Computed values

Compound  Space group  Functional  Mean atomic volume [Å³/atom]
Sn3Pb5  P-43m  vdW-DF-cx  39.1